crystal	space group	system	method	remark	result
amorphous phase of In-Ga-Zn-O with 2:3:1 cation stoichiometry	-	O atom (bonded to 3 In at 2.01 to 2.16 Å), defect-free, quenched sample 8	HSE06 on r2SCAN geometries	such values missed their lab check; a learned potential made the glass	nuclear quadrupole coupling constant C_Q of ¹⁷O 4.71 MHz
amorphous phase of In-Ga-Zn-O with 2:1:2 cation stoichiometry	-	O atom (neighbours Zn at 1.88 Å (which has 4 O), Zn at 1.88 Å (4 O), In at 2.03 Å (5 O); 2.48 Å from the defect) at interstitial H (charge -1; as H on metal; nearest metals In at 1.8 Å, In at 2.0 Å, Zn at 2.4 Å, Zn at 2.7 Å and In at 3.2 Å)	r2SCAN ΔSCF	not checked against measurements; a learned potential made the glass; usually not the lowest form at this charge; without the cell's charged background, about 0.2 eV higher per unit of positive charge	O 1s core-level binding energy shift relative to the O average in the defect-free film -0.75 eV
amorphous indium zinc oxide with an atomic In:Zn ratio of 1:3	-	Zn atom (bonded to 4 O at 1.91 to 2.04 Å), defect-free, quenched sample 6	HSE06 on r2SCAN geometries	such values missed their lab check; a learned potential made the glass	⁶⁷Zn quadrupolar coupling constant C_Q -10.5 MHz
AlP	F-43m	Cu on Al's site at the P core of the 30° Shockley partial, Burgers vector 1/6⟨112⟩, line along ⟨110⟩, glide plane (111), core structure: glide set, with its core atoms paired along the line, one defect per 15.5 Å of line	HSE06 on r2SCAN geometries	not checked against measurements	most stable charge state at the dislocation core with the Fermi level at mid-gap -1 e; thermodynamically stable defect charge state in bulk, midgap Fermi level -1 e; Fermi level above the bulk VBM at which the defect in the bulk changes between charge states +1 and 0 0.16 eV; Fermi level above the bulk VBM at which the defect in the bulk changes between charge states 0 and -1 0.63 eV; Fermi level above the bulk VBM at which the defect in the bulk changes between charge states -1 and -2 1.35 eV
a-SiO$_{2}$ with 4.1 OH/nm²	-	reaction O-H* + O-Ni(acac)* → (O)2Ni* + Hacac (later ligand exchange; following O-H* + Ni(acac)2 → O-Ni(acac)* + Hacac; the grafted Ni is bonded to one O, one OH and one Si of the surface), 1.45 nm² cell	ωB97M-V//r2SCAN+rVV10	r2SCAN+rVV10 missed its lab check on barriers; a second program differs on some of this step's energies; a spin crossing wasn't calculated; a structure isn't fully relaxed; its electronic state is in doubt; one patch of a glass that a learned potential made; the path ends above the lowest product, and the step's own rise may be far lower	overall reaction barrier, maximum energy rise from any state to a subsequent state, including product desorption 2.77 eV
Br-doped CdTe (F-43m, 4.5×10²⁰ cm⁻³, 3.12% of Te sites substituted)	-	periodic array of neutral dopants, at the undoped r2SCAN+rVV10 lattice, no spin-orbit coupling	TASK on r2SCAN geometries	not checked against measurements	dopant-induced VB edge shift (host-core reference) -0.062 eV; VBM spectral weight 96 %; bromine character of the valence band edge 0.4 %; E$_{C}$(doped) − E$_{C}$(undoped) with the host cores aligned -0.123 eV; band-unfolding weight of the CBM state 97 %; percentage contribution of bromine to the conduction band minimum (CBM) 1.1 %
amorphous phase of In-Ga-Zn-O with 1:2:1 cation stoichiometry	-	Zn atom (bonded to 3 O and 1 H; to 4 O without the defect; 1.96 Å from the defect) at an O vacancy holding one H (charge -1; as H on metal; the missing O was bonded to 1 In, 1 Ga and 1 Zn; nearest metals Ga at 1.8 Å, Zn at 2.1 Å, In at 2.6 Å, Zn at 3.0 Å and Ga at 3.2 Å)	r2SCAN meta-GGA	not checked against measurements; a learned potential made the glass; it may ionize in a larger cell; metals trap two of the electrons, and in HSE06 such forms are almost never as stable as charge +1; without the cell's charged background, about 0.2 eV higher per unit of positive charge; with the core hole its sign may differ	initial-state chemical shift of the Zn 1s binding energy from its mean in the defect-free film 0.70 eV; initial-state zinc 1s core-electron binding energy minus that of the same atom without the defect 0.64 eV
hydroxylated hexagonal La2O3(0001), with 10.0 OH per nm²	-	N atom (in C12H29N3Ta; bonded to C and Ta; accepting an H bond from O) of the adsorbed product of the step O-H* + Ta(NtBu)(NEt2)3 → O-Ta(NtBu)(NEt2)2* + HNEt2, coverage 0.83 per nm²	HSE06 ΔSCF on r2SCAN+rVV10 geometries	not checked against measurements; one of several forms of this termination; the surface is metastable, as it has a lower form; the product may have lower forms; a little less sure, as it converged slowly	core-level N 1s binding-energy shift (relative to N bonded to C and Ta in gaseous Ta(NtBu)(NEt2)3) -1.88 eV
SrZrO$_{3}$ perovskite (2 N_O + 1 O vacancy per 8 f.u.)	-	lowest arrangement found, stress-free, space group P1	DFT-LDA	not checked against measurements	computed E$_{g}$ 2.53 eV
gaseous BCl2(NiPr2)	-	name: dichloro(diisopropylamino)borane	binary-encounter-Bethe (BEB) theory on Hartree-Fock orbitals with an ωB97M-V threshold	not checked against measurements	total ionisation cross section σ$_{ion}$ for 10 eV electrons 0.110 Å²; total ionisation cross section σ$_{ion}$ for 12 eV electrons 0.428 Å²; total ionisation cross section σ$_{ion}$ for 15 eV electrons 2.19 Å²; total ionisation cross section σ$_{ion}$ for 20 eV electrons 7.64 Å²; total ionisation cross section σ$_{ion}$ for 30 eV electrons 15.9 Å²; total ionisation cross section σ$_{ion}$ for 50 eV electrons 23.1 Å²
phosphorus at the Σ17 (410)[001] symmetric tilt grain boundary in fcc copper	-	substituting for Cu, 3.79 solute atoms per nm²	r2SCAN meta-GGA	-	shortest phosphorus-copper distance 2.27 angstrom; phosphorus solute charge by Bader partitioning -0.53 e; grain boundary expansion relative to the clean boundary, measured along the boundary normal -0.03 angstrom
zinc-blende InP	F-43m	N on P's site next to O on P's site, charge +1, atom: N with 4 In at 2.19 to 2.28 Å, part of the defect	HSE06 ΔSCF on r2SCAN geometries	such values missed their lab check; one k-point can split like atoms by about 0.3 eV	N 1s XPS chemical shift vs. N on the P site (q = 0) 0.37 eV
breaking of the Si–O bond of Si(CH$_{3}$)$_{2}$–O by the HF$_{2}$⁻ ion in aqueous solution, in the Si(CH$_{3}$)$_{2}$O(SiH$_{2}$O)$_{3}$ ring representing a low-k organosilicate	-	3 further explicit waters, etchant at 1 mol/L, associative path	ωB97M-V/C-PCM//B3LYP-D4	this method missed its lab check	relative Gibbs energy of the pre-reactive complex (25 °C, separated reactants as zero) 38.8 kJ/mol; G$_{rel}$ of the 1st TS (forming Si–F bond, 25 °C, zero at separated reactants) 79.5 kJ/mol; Gibbs free energy change for forming the intermediate adduct from the separated reactants at 25 °C 74.9 kJ/mol; ΔG(separated reactants → product complex) at 25 °C 38.3 kJ/mol
AlN(10-10), clean surface	-	band of the symmetric C-H stretch of CH3 bonded to N (6 modes per cell) at the reacting site after the step Hf(NMe2)4 → Hf(NMe2)3* + NMe2*, 0.9 nm² cell	rev-vdW-DF2	the product may have lower forms	mean length of the bonds involved in the stretch 1.110 angstrom
cubic Sc2O3	Ia-3	Al on Sc's site next to Zr on Sc's site, in its lowest form at each charge	HSE06 hybrid DFT	not checked against measurements	(0/−) level relative to the valence band maximum 5.15 eV; pressure coefficient of ε(0/-1) − E$_{V}$ 18 meV/GPa; d[E$_{C}$ − ε(0/-1)]/dP -10 meV/GPa
4H-SiC	P6$_{3}$mc	vacancy on the Si sublattice next to As replacing Si, 4H polytype, charge -3, on the Si site with 4 C at 1.88 to 1.89 Å and the Si site with 4 C at 1.89 to 1.90 Å	r2SCAN meta-GGA	-	Bader effective charge of an individual C atom at a distance of 1.2 Å from the defect center -2.07 e; Bader effective charge of an individual C atom at a distance of 2.2 Å from the defect center -2.27 e; average Bader charge of 2 C atoms 2.6 Å from the defect center -2.65 e; average Bader charge of 2 Si atoms 2.6 Å from the defect center 2.76 e; average Bader charge of 2 Si atoms 2.7 Å from the defect center 2.73 e; average Bader charge of 2 C atoms 3.1 Å from the defect center -2.31 e
Y-segregated Mo(110)/TiN(001) coincidence interface	-	one solute atom per 0.84 nm², matched at 12:10 surface cells, rotated by 26.2°, TiN strained by -1.9% and -4.1%	RPBE	the same calculation in r2SCAN missed its lab check; an idealized interface, with no sites tried inside the TiN; the fracture surfaces are metastable	free-surface minus interface segregation energy per solute atom (Rice-Wang, negative = embrittling), with the solute on the TiN fracture surface 1.94 eV
(Mg, Si)-codoped w-GaN with Mg on 16.7% and Si on 16.7% of cation sites	-	(0001) film at -2% biaxial strain, one quasi-random Ga32Mg8Si8N48 cell, uniform polarization reversal through the layered hexagonal structure	DFT-LDA	not checked against measurements	polarization switching barrier 619.7 meV per formula unit; reaction energy of polarization switching, E$_{final}$ − E$_{initial}$, without dopant rearrangement 2.4 meV per formula unit; switched charge density along c divided by two (P$_{s}$) 145.6 μC/cm2
an Al vacancy near the interface of SiO2 on the polar faces of Al0.25Ga0.75N	-	5.8 Å into the Al0.25Ga0.75N from interface 1, the metal face, (0001), of Al0.25Ga0.75N against SiO2, at a site bonded to 4 N	r2SCAN meta-GGA	one site in one model; the defect moves or rebonds away from this site; not converged with the cell's size; an unsure charge correction; the same calculation in HSE06 missed its lab check	trap energy E$_{T}$ − E$_{V}$ for the +3/0 transition, with respect to the Al$_{0.25}$Ga$_{0.75}$N valence band 0.47 eV
amorphous indium gallium oxide with an atomic In:Ga ratio of 2:1	-	O vacancy holding one H (charge 0; as H on metal; the missing O was bonded to 2 In and 2 Ga; nearest metals In at 1.8 Å, Ga at 2.1 Å, In at 2.5 Å, Ga at 2.9 Å and In at 3.0 Å)	HSE06 on r2SCAN geometries	not checked against measurements; a learned potential made the glass; it may ionize in a larger cell; this form is never the stable one in HSE06	second-moment width √M$_{2}$ of the full In, Ga and H ESR hyperfine envelope 360.1 mT; rms width of the whole ESR spectrum from In, Ga and H hyperfine coupling with the dominant nucleus omitted 117.5 mT; spin participation number divided by the number of atoms in the cell (N ≈ 180) 0.044
amorphous phase of In-Ga-Zn-O with 2:1:3 cation stoichiometry	-	O atom (neighbours Zn at 1.98 Å (which has 4 O), Zn at 1.98 Å (4 O), Zn at 2.09 Å (4 O), In at 2.10 Å (5 O); 2.54 Å from the defect) at an O vacancy (charge +2; the missing O was bonded to 1 In, 1 Ga and 2 Zn; nearest metals Zn at 2.1 Å, Zn at 2.3 Å, In at 2.4 Å, Ga at 2.4 Å and Zn at 3.3 Å), 1 eV broadening, energy scale calibrated to ZnO's measured peak	LAK with a full core hole on r2SCAN geometries	such values missed their lab check; a learned potential made the glass	oxygen K-edge XAS onset (0.25 Mb cross-section threshold) 531.48 eV; O K-edge XAS intensity-weighted average energy (IWAE, 528–548 eV) 538.35 eV; position of the 1st of 4 absorption peaks at the O K edge 533.6 eV; hν at the 2nd of 4 O K-edge absorption maxima 535.3 eV; E$_{peak}$ (O K-edge absorption, peak 3 of 4) 537.7 eV; O K-edge XAS peak position (4th of 4 peaks) 541.7 eV
the reaction SiI3OH* → SiI3* + OH* on Si-terminated Mo5Si3(110)	-	-	optB88-vdW//rev-vdW-DF2	not checked against measurements; an adsorbed state has a lower form, perhaps behind a barrier	surface reaction energy ΔE, each adsorbate in its own cell -1.05 eV
V_O with 2 added H near the a-SiO$_{2}$/a-InGaZnO$_{4}$ interface	-	6.3 Å into the amorphous InGaZnO4 from interface 2	TASK	one site in one model; shallow levels aren't counted; the passivant doesn't stay bonded at the defect; includes a wider rearrangement of the stack; its depth differs with its charge	q(E$_{F}$ = E$_{VBM}$), a-InGaZnO$_{4}$ 4 e; thermodynamically stable charge state for E$_{F}$ at the a-InGaZnO$_{4}$ CBM 2 e
reaction Al(iPr-amd)(C2H5)2* → Al(iPr-amd)(C2H5)* + C2H5* on Al/Cu-terminated θ-CuAl2(101)	-	iPr-amd: N,N'-diisopropylacetamidinate	rev-vdW-DF2	this method missed its lab check	activation energy from the adsorbed reactant 0.37 eV; E$_{TS}$ relative to the gas-phase reactant -0.70 eV
hydroxyl-terminated wurtzite ZnO(0001) with bridging OH at a surface density of 5.6 nm⁻²	-	surface Zn atom (bonded to 3 O, and to I of the adsorbate; 1.4 Å below the adsorbate-free surface's top heavy atom) beside the adsorbed product of the step O-H* + SnI4 → O-SnI3* + HI, coverage 0.92 per nm²	HSE06 ΔSCF on r2SCAN+rVV10 geometries	its lab check passed, but had no case like this; the slab has an unscreened polarization field; the slab's own field lowers the top's lines by roughly 0.2 eV against the substrate's; the product may have lower forms	Zn 2p3/2 binding energy shift relative to the substrate peak 0.33 eV
NH$_{3}$* + F* → NH$_{2}$* + HF* over Mo(321) at an F precoverage of 10.8 per nm²	-	1.11 nm² cell	harmonic transition-state theory on r2SCAN+rVV10//rev-vdW-DF2	the same calculation in rev-vdW-DF2 missed its lab check on clean surfaces' barriers; a lower minimum lies just before the saddle	log10 of the forward rate coefficient in s⁻¹ per surface site at 200 °C, for unit coverages of the reactants 3.1; log10 of the forward rate coefficient in s⁻¹ per surface site at 300 °C, for unit coverages of the reactants 4.7; log10 of the forward rate coefficient in s⁻¹ per surface site at 400 °C, for unit coverages of the reactants 5.9
Si	-	substitutional Ga impurity next to a substitutional Au impurity, charge +1, spin 1/2, about Cs symmetry, nucleus: Si with 3 Si at 2.34 to 2.36 Å and 1 Au at 2.42 Å, with the most spin	DD-PBE0 on HSE06 geometries	the isotropic part lacks core polarization	A$_{iso}$(²⁹Si) -53.6 MHz; ²⁹Si dipolar hyperfine coupling T (A∥ = a$_{iso}$ + 2T) -25.4 MHz
cubic Y$_{2}$O$_{3}$	-	vanadium replacing Y, charge -1, spin 3/2, on the Y site with 6 O at a mean 2.28 Å, about S6 symmetry	HSE06 hybrid DFT	-	integrated spin density summed over all O sites 0.21 electrons; integrated spin density summed over all V sites 2.77 electrons; integrated spin density summed over all Y sites 0.02 electrons
NbSi$_{2}$	P6$_{2}$22	unsupported 1.1-nm-thick nanosheet with (0001) faces, made, 5 atomic layers	r2SCAN meta-GGA	-	optimized spacing between layers 1 and 2, counted from the top surface 2.199 angstrom; optimized spacing between layers 2 and 3, counted from the top surface 2.206 angstrom; optimized spacing between layers 3 and 4, counted from the top surface 2.206 angstrom
Pca2_1 Hf$_{0.5}$Zr$_{0.5}$O$_{2}$(111) ferroelectric capacitor with Pt(111) electrodes under short-circuit boundary conditions	-	6 cation planes thick, ordered alloy, fcc Pt strained to fit the film, abrupt single-domain model, polarization counted from cubic fluorite, with Si in place of all the outermost cations at its top interface, polarized away from the top interface, at the interface that the polarization points toward	r2SCAN+rVV10	not checked against measurements; an electrode reconstructed; the film became distorted at an interface	height of the first electrode layer above the film's outermost cations 2.81 angstrom; buckling Δz of the first electrode plane 0.27 angstrom; Bader charge per unit area of the electrode half nearer the interface -1.21 e/nm²; average net Bader charge of the outermost O in the film -1.23 e; maximum height of the film's O atoms above its outermost cation plane 0.86 angstrom
amorphous indium zinc oxide with an atomic In:Zn ratio of 1:2	-	Zn atom (bonded to 5 O; 3.71 Å from the defect) at interstitial H (charge -1; as a hydroxyl; nearest metals Zn at 2.3 Å, In at 2.4 Å, Zn at 2.5 Å, Zn at 2.6 Å and In at 3.1 Å)	r2SCAN meta-GGA	such values missed their lab check; a learned potential made the glass; it may ionize in a larger cell; metals trap two of the electrons, and in HSE06 such forms are almost never as stable as charge +1; includes a lasting rearrangement of the glass; the sign means little, as η is near 1	⁶⁷Zn quadrupolar coupling constant C_Q -22.9 MHz; electric-field-gradient (EFG) asymmetry η 0.94
gaseous Gd(C11H21Si2)3 (C11H21Si2 has SMILES C[Si](C)(C)c1cc[c-]([Si](C)(C)C)c1)	-	from the crystal with space group P21/c, 4 formula units per primitive cell, hypothetical packing copied from the Y analogue	rev-vdW-DF2	-	dipole moment 0.04 D; ⟨Gd–C⟩ 2.728 angstrom